Calculated properties

Formula; Case; Functional; Remark; Zero-point correction to the adsorption energy before reaction [eV]
Si(100)-(2×1), with one F on each dimer atom; "etch step (*Si)SiF3 + H2O(g) → *SiH + SiF3(OH)(g) (H2O breaking the last Si-Si back bond; once the site has reacted with 2 F2), 1.18 nm² cell"; r2SCAN+rVV10; -; 0.08
hydroxylated α-cristobalite SiO2(101) with 4.9 single silanols per nm²; "reaction O-Sn(NMe2)3* + OH → O-Sn(NMe2)2(OH)* + NMe2 (ligand's substitution by a radical; following O-H* + Sn(NMe2)4 → O-Sn(NMe2)3* + HNMe2; the grafted Sn is bonded to one O of the surface), cell cross-section 1.63 nm² parallel to the surface"; r2SCAN+rVV10; "an electron probably moves on adsorption; the surface has already gained unpaired spins"; 0.10
HfO2(-111) (monoclinic, fluorinated surface, 18.3 F/nm²); ligand transfer F* + TiCl4 → Cl* + TiFCl3, which hands Cl to a top Hf atom (originally bonded to 5 F and 3 O), simulation cell with a 1.31 nm² cross-section parallel to the surface; r2SCAN+rVV10; "the starting site has a lower form; the surface is metastable, as it has a lower form"; 0.03